Zr2Pt2GaSb (space group I-42d), at 1 GPa; DFT-HSE06; calculated smallest direct gap 1.442 eV
rhombohedral ZnCd3Te4 (space group R3m); DFT-PBEsol; bulk modulus 43 GPa
Zn2HgSe2Te (space group Cm); DFT-r2SCAN; lowest optical phonon at the zone centre (negative if imaginary) 21.47 cm⁻¹
tetragonal Al3Co4Ge (space group P4/mmm), -1% (001) biaxial strain; optB86b-vdW; net moment 0.15 μB per atom
monoclinic SnPbSeTe (space group P21/m); evGW@r2SCAN; calculated band gap 0.42 eV
Ag2CdGeS2TeSe (space group P1); DFT-PBEsol (remark: doubtful: the gap is so narrow that the bands may be crossed or inverted); calculated band gap 0.05 eV
Cd3ZnSe4 (space group P-4m2); DFT-r2SCAN; calculated band gap 1.14 eV
SrRuHgH6 (space group R3m); PBEsol+DMFT; largest lasting moment of a d shell in the paramagnet 0.057 μB; largest instantaneous moment of a d shell 1.267 μB
monoclinic Ta2ScLaO8 (space group C2), -3% (100) biaxial strain; DFT-PBEsol; volume 11.8 Å³ per atom
tetragonal AlSc3N4 (space group I4/mmm); DFT-r2SCAN (remark: without LO-TO splitting); top optical phonon 610 cm⁻¹
rhombohedral In2YCsCl6 (space group R3); MS1; mean electron mass 1.35 electron masses
rhombohedral ZnCdMgS3 (space group R3m); TPSS; calculated band gap 1.91 eV
SrAg4In (space group F-43m), on the lattice of SrPt4In; DFT-PBEsol; density of states within about 0.2 eV of the Fermi level 0.455 states/eV per atom; Drude plasma energy (mean over directions) 4.912 eV; resistivity times mean free path, ρλ (mean over directions) 13.21 10⁻¹⁶ Ω m²
rhombohedral GeSi7C2 (space group R3m), -2% (0001) biaxial strain; DFT-PBEsol; lowest optical phonon at the zone centre (negative if imaginary) 69.07 cm⁻¹
tetragonal CuSrSeF (space group P4/nmm), -2% uniaxial strain parallel to [110]; PET-OMAD-S (machine-learned potential); lowest optical phonon at the zone centre (negative if imaginary) 50.44 cm⁻¹
tetragonal Be2SSe (space group P-4m2), uniaxial ε_[110] = +1.6%, ε⊥ = 0; TASK; calculated band gap 3.77 eV
FeSi-type CoSi, +1.2% uniaxial strain parallel to [110]; GFN1-xTB (tight binding); lowest optical phonon at the zone centre (negative if imaginary) 164.0 cm⁻¹
tetragonal CdLiCsS2 (space group I-4m2); PBEsol+D3(BJ); energy of formation -1.32 eV per atom
orthorhombic Sn2Ca3O7 (space group Cmmm); rigid-ion Morse (force field); lowest optical phonon at the zone centre (negative if imaginary) -119.9 cm⁻¹
orthorhombic HgZnSe2 (space group Cmmm); DFT-r2SCAN; energy of formation -0.49 eV per atom
monoclinic Bi2SrBaB2S8 (space group Cm); DFT-PBEsol (remark: doubtful: the cell and its end members may not have kept one structure); energy of mixing from BaBiBS4 and SrBiBS4 in the C2/m structure 1.417 meV/atom
rhombohedral Sn3SbO4F3 (space group R3); SevenNet-l3i5 (machine-learned potential); elastic constant C44 12.35 GPa; Poisson's ratio (Hill average) 0.180; longitudinal speed of sound in a polycrystal 2.343 km/s; transverse speed of sound in a polycrystal 1.464 km/s; elastic Debye temperature 175.9 K
rhombohedral Cd2SeTe (space group R3m); Stillinger-Weber (force field); volume 30.7 Å³ per atom
tetragonal InYN2 (space group I41/amd); TASK; calculated smallest direct gap 2.260 eV